CdSeO4 in Pmn21; MACE-MPA-0+D3(BJ) (machine-learned potential); ΔE_f -1.1 eV per atom; vs observed: CdSeO4 (phase not stated): formation enthalpy -633 kJ/mol (single crystal, 298 K)
ScFe12 in Immm, neutral Fe vacancy (site 2 of 3), 26-atom cell; vdW-DF2; electronic DOS in a window of about ±0.4 eV centered on the Fermi energy 1.268 states/eV per atom; spin polarization around the Fermi energy -1.81 %; M_tot per cell 46.45 μ_B; largest atomic spin magnetic moment 2.889 μ_B
Ti2Mo3Si3 in C2/c, no. 15, Mn replacing Ti, sublattice concentration 1/8; DFT-PBEsol; electronic DOS in a window of about ±0.4 eV centered on the Fermi energy 0.636 states/eV per atom; spin polarization around the Fermi energy 0.35 %; M_tot per cell 1.172 μ_B; largest atomic spin magnetic moment 1.585 μ_B
Rb3BiF6 in R3, no. 146, neutral vacant Rb site (site 1 of 3), 30-atom supercell, referenced to the pure elements; r2SCAN+rVV10; formation energy E_f 4.9 eV
T′-La2CuO4 in I4/mmm, no. 139, Sb replacing Cu, sublattice concentration 1/5; DFT-r2SCAN; substitution energy -0.4 eV
ScTaO4 in P21, N substituting for O (site 4 of 4), 12.5% N; DFT-PBEsol; M_tot per cell 1 μ_B; largest atomic spin magnetic moment 0.451 μ_B
Ta2NbMoSe8 in Imm2, neutral Se vacancy (site 4 of 4), 24-atom cell; r2SCAN+rVV10; electronic DOS in a window of about ±0.4 eV centered on the Fermi energy 0.443 states/eV per atom
NiSe2V2O10 in P-1, no. 2, neutral Ni-on-Se antisite defect, simulation box of 30 atoms; DFT (LDA); M_tot per cell 3.998 μ_B; largest atomic spin magnetic moment 1.366 μ_B
CuAu2Te4 in C2/m, neutral Cu vacancy, 28-atom cell, from the pure elements; DFT-PBEsol; formation energy E_f -0.3 eV
K2Au4AsPSe8 in P222, no. 16; r2SCAN+D3(BJ) (remark: doubtful: it includes the strain energy of another functional's geometry); ΔE_f -0.4 eV per atom
In4Sb3P in P-43m; DFT-PBEsol; G_VRH 21.68 GPa; VRH Young's modulus 56.43 GPa; maximum zone-centre phonon frequency ω_max of the modelled cell 273.4 cm-1; excess enthalpy over a mechanical mixture of F-43m InP and F-43m InSb 33.26 meV atom⁻¹; Poisson's ratio ν_H in the Hill approximation 0.301; H_V (empirical estimate) 3.273 GPa
Nb2W2S5Se3 in Pm, no. 6, As replacing S (site 2 of 5), sublattice concentration 1/10; r2SCAN+D3(BJ); electronic DOS in a window of about ±0.4 eV centered on the Fermi energy 0.483 states/eV per atom
WNi2Co in Ama2, no. 40; MACE-MPA-0 (machine-learned potential); V/N 12 Å³ per atom
Ag2SiSeTe2 in Cmc2_1, no. 36; DFT-r2SCAN; V/N 28 Å³ per atom
Hg5ZnS3Se3 in P3m1, no. 156, Sb replacing Se (site 1 of 3), sublattice concentration 1/9; DFT-HSE06; computed HOMO-LUMO gap 0.000 eV
MnP-type WP in Pnma; optB88-vdW; electronic DOS in a window of about ±0.4 eV centered on the Fermi energy 0.467 states/eV per atom